Task: estimate the HSE06 hybrid DFT result for MnGa3O6 (space group P-1).
Answer: calculated band gap 3.4 eV

Task: estimate the HSE06 hybrid DFT result for RbCuPtS3 (space group P-31m).
Answer: calculated band gap 1.6 eV

Task: estimate the HSE06 hybrid DFT result for Ca2Ru2O7 (space group Fd-3m).
Answer: calculated band gap 0.8 eV

Task: estimate the HSE06 hybrid DFT result for Sr5Bi2Te2 (space group R3).
Answer: calculated band gap 1.7 eV

Q: What does r2SCAN meta-GGA give for HfZn2Al (space group P4/mmm)?
A: The calculated band gap is 0.0 eV.

Q: What does HSE06 hybrid DFT give for Ca4Ag4Bi4Ge4(OH)3Se14Cl (space group P-1)?
A: The calculated band gap is 1.2 eV.

Task: estimate the HSE06 hybrid DFT result for KNbN2 (space group P3121).
Answer: calculated band gap 2.6 eV

Q: What does r²SCAN+D4 give for Ta3MoS6 (space group P6322)?
A: The calculated band gap is 0.0 eV.